DFT results

According to r²SCAN, the hcp Ru(0001) / about 15 Å of melt-quenched TiN / hcp Ru(0001) junction (most stable of 3 small samples, stacking sequence given bottom to top, close-packed rows aligned) (remark: a learned potential made the glass) has a net Bader charge per area of the lower Ru of -0.5 e/nm², a net Bader charge per area of the TiN of 3.3 e/nm² and a net Bader charge per area of the upper Ru of -2.8 e/nm².
At the r²SCAN level, hcp Ru(0001) / Ta-terminated rocksalt TaN(111) (3 atomic planes) / hcp Ru(0001) (written from the bottom layer up, lattice-matched with 4:3:4 surface cells, strains up to 0.3%, close-packed rows misoriented by 30° at the lower interface and 30° at the upper) (remark: an idealized interface) shows a net Bader charge per area of the lower Ru of -5.9 e/nm², a net Bader charge per area of the TaN of 11.8 e/nm² and a net Bader charge per area of the upper Ru of -5.9 e/nm².